TeO3 in Pm-3m / r2SCAN+rVV10 / net magnetic moment: 0.00 μB per atom